First-principles data

With rSCAN, we obtain for a sheet of PbI2 (Cmce) (2 layers) (remark: doubtful) a hole mass (harmonic mean over directions) of 1.092 m_e. Calculations on the (11-20) surface of Ga2CO (P3m1) (9.9 Å film) with PBEsol yield a mean distance to the nearest neighbour of 1.926 Å, a distance between the film's outermost nuclei of 8.624 Å and a shortest distance between two atoms of 1.888 Å. Calculations on the (010) surface of HfTiO4 (P21/m) (7.3 Å film) with PBE yield a computed band gap of 3.44 eV. In the lab, HfTiO4 (orthorhombic, Pbcn) shows an optical gap of 3.42 eV (nanostructure, nanocrystalline sputtered film, allowed indirect transition, optical transmission). Calculations on a Zn substitutional on Ni (ZnNi) in Fe3NiB2 (No. 63) (1 of 4 replaced) with PBEsol yield a density of states within about 0.4 eV of the Fermi level of 0.831 states/eV per atom, a spin polarisation near the Fermi level of -17.88 %, a net spin moment of the cell of 20.55 μB and a largest spin moment on one atom of 1.819 μB.